{"formula": "free-standing HfO2 slab (parent phase: polar orthorhombic Pca21, orientation: (100), cation layers: 8)", "case": "polar axis c, with 2 H2O taken up on each face per 25 Å² cell", "xc": "r2SCAN+rVV10", "remark": "this method missed its lab check", "surface energy (mean of both faces, relative to the crystal and free H2O at 0 K) [J/m2]": -0.05, "E_ads per H2O on the clean slab (negative if exothermic) [eV]": -1.611}
{"formula": "free-standing Hf0.5Zr0.5O2 slab (parent phase: polar orthorhombic Pca21, orientation: (010), cation layers: 8)", "case": "polar axis c, Hf and Zr in alternate planes, with 2 H2O taken up on each face per 27 Å² cell", "xc": "one-shot HSE06 on r2SCAN+rVV10 orbitals and geometries", "remark": "the same calculation in r2SCAN+rVV10 missed its lab check", "surface energy (mean of both faces, relative to the crystal and free H2O at 0 K) [J/m2]": -0.02, "E_ads per H2O on the clean slab (negative if exothermic) [eV]": -1.539}